DFT results

tetragonal (P42/nmc) HfO2 doped with 6.25 at.% Sn (cation basis), coherent with the (001) plane of the polar phase at -2% biaxial strain, in its own most stable orientation, one SQS supercell (Hf30Sn2O64) by PBEsol (remark: the same calculation in r2SCAN+rVV10 missed its lab check; the tetragonal cell is distorted, and is tetragonal only on average) → orientationally averaged static dielectric constant, clamped cell 31.3, static ε_33^S/ε_0 (axis 3 along both the film normal and the fourfold axis) 18.0, lowest principal static κ at fixed strain 18.0, intermediate principal value of the clamped static dielectric tensor 33.6, greatest principal value of the static relative permittivity tensor at zero strain change 42.4
a Ge dangling bond (backed by three O) near the interface of GeO2 on Ge(001), 3.6 Å into the amorphous GeO2 from interface 2 by HISS (remark: one site in one model; shallow levels aren't counted) → equilibrium charge state at E_F = E_VBM of Ge 1 e, stable charge state at the Ge CBM -1 e
interstitial O in amorphous In-Ga oxide (In:Ga = 1:2), at a site where it rests at charge 0 as a peroxide ion, with O bonded to Ga at 1.95 Å, In at 2.31 Å, In at 2.54 Å, and O bonded to In at 2.19 Å, In at 2.22 Å, In at 2.49 Å, Fermi level at the conduction band minimum, against ½O2 by r2SCAN (remark: a learned potential made the glass; not checked against measurements, and a related check on crystals missed; one site in one model) → formation energy at charge 0 0.90 eV, formation energy at charge -2 -1.57 eV
Si(111) capped by a monolayer of H, one on each topmost Si, etch step (*Si)SiCl3 + HCl(g) → *SiH + SiCl4(g) (HCl breaking the last Si-Si back bond), 1.15 nm² surface cell by ωB97M-V//r²SCAN+rVV10 (remark: not checked against measurements) → reactant adsorption energy before reaction (negative means binding) -0.21 eV, reaction energy ΔE = E(separated products) − E(separated reactants) -0.44 eV, final-state energy before desorption, relative to the separated reactants -0.66 eV, E_des(product) 0.23 eV
ionizing collision of an electron with a free LaBr molecule yielding La + Br⁺ + 2e by B2GP-PLYP-D3(BJ)//ωB97X-D3(BJ) (remark: not checked against measurements; includes a large, rough spin-orbit shift; a ground state's spin is unsure; spin-contaminated; an atom's spin-orbit lowering may be too small) → minimum energy thermochemically required for the reaction at 0 K 16.27 eV
zircon-type HfSiO4, vacancy-hydrogen pair (V_{Hf}–H_{i}), charge 0, spin 1/2, about C1 symmetry, nucleus: Hf with 8 O at 1.99 to 2.40 Å, 2.4 Å from the atom with the most spin by r²SCAN on HSE06 geometries (remark: this charge is never the stable one; the isotropic part lacks core polarization) → ¹⁷⁷Hf isotropic hyperfine parameter a_iso -10.4 MHz, b(¹⁷⁷Hf) in A∥ = a + 2b -0.49 MHz
pair of neutral Cl and Te atoms in vacuum, lowest electronic state found, relative to the separated-atom limit by scalar-relativistic PBE0 (remark: not checked against measurements) → interaction potential at an internuclear distance of 0.6 Å 946.0 eV, interaction potential at an internuclear distance of 0.7 Å 565.5 eV, interaction potential at an internuclear distance of 0.8 Å 352.0 eV, interaction potential at an internuclear distance of 0.9 Å 229.9 eV, interaction potential at an internuclear distance of 1 Å 154.5 eV, interaction potential at an internuclear distance of 1.1 Å 105.0 eV
the gas-phase dissociative ionization e⁻ + SiH2FI → SiH2F⁺ + I + 2 e⁻ by CCSD(T)//ωB97X-D3(BJ) (remark: not checked against measurements) → minimum energy thermochemically required for the reaction at 0 K 11.29 eV